* 3C-SiC, carbon-site vacancy paired with a carbon-site vacancy, 3C polytype, charge +1, spin 1/2, about Cs symmetry, nucleus: C with 4 Si at 1.87 to 1.90 Å, 1.87 Å from the atom with the most spin, mean of 2 alike, the higher in isotropic coupling's size of 2 such: r²SCAN on HSE06 geometries atomic spin population (Voronoi partitioning) 0.057 electrons
* O3 adsorbed on Rh(211): rev-vdW-DF2 (remark: some starts fell apart, so it may be short-lived) ZPE change on adsorption -0.01 eV, total net Bader charge summed over the adsorbate atoms -0.70 e, work-function difference between the surface with and without the adsorbate, one adsorbate per 1.07 nm² 0.47 eV, largest harmonic frequency of the adsorbed species 781 cm^-1
* Ta at the Mo/TiN coincidence phase boundary, (110) plane of Mo against the Ti-terminated (111) plane of TiN, on the most loosely packed Mo site, 0.98 nm²/solute, 14:13 matched surface cells, rotated 0.8°, TiN strained by 0.2%/-2.7%: r2SCAN (remark: not checked against measurements; an idealized interface, with no sites tried inside the TiN) segregation energy from substitutional solution in bulk molybdenum (negative when the solute is bound) 0.19 eV
* amorphous mixed oxide of indium, gallium and zinc in the atomic proportions 1:3:2, O atom (bonded to 2 Ga and 2 Zn at 1.87 to 2.08 Å), quenched sample no. 3, free of defects: r²SCAN with semicore states (remark: such values missed their lab check; a learned potential made the glass; the sign means little, as η is near 1) ¹⁷O QCC (C_Q) 2.31 MHz
* clean (111) facet of Ir, reaction MoO2Cl2 → MoO2Cl* + Cl*, A = 1.02 nm² per cell: r²SCAN+rVV10 Mo–Cl separation at the saddle point for the bond that breaks 3.60 angstrom, lower limit of the transition-state imaginary frequency 52 cm^-1, ZPE(TS) − ZPE(separated reactants) 0.00 eV
* rutile (TiO2), interstitial sodium: HSE06 (remark: a lower state may be missing; a further charge may be stable; this method missed its lab check) most positive stable charge state 1 e, lowest stable net charge 0.00 e
* α-cristobalite SiO2(101) slab bearing 4.9 single silanols (≡Si-OH) per square nanometer of surface, loss peak (mostly the O-H stretch of OH bonded to Hf; the higher in wavenumber of 2 such) in the infrared difference spectrum (after less before, reacting groups only, field normal to the surface, 20 cm-1 line width) of the step Hf-O-H* + SiH3(NiPr2) → Hf-O-SiH3* + HNiPr2 (earlier: HfCl4 binds at O-H and loses Cl as HCl, then H2O replaces the grafted group's Cl with OH, releasing HCl (three times)), in-plane cell area of 1.6 nm²: r²SCAN+rVV10 (remark: such values missed their lab check in r2SCAN+rVV10; the product may have lower forms) harmonic wavenumber 3928 cm^-1
* the gas-phase ion-pair formation e⁻ + C2F5Br → CF2BrCF2⁺ + F⁻ + e⁻, parent molecule: bromopentafluoroethane: r²SCAN-D4//ωB97X-D3(BJ) (remark: not checked against measurements) thermochemical threshold E_th(0 K) 10.56 eV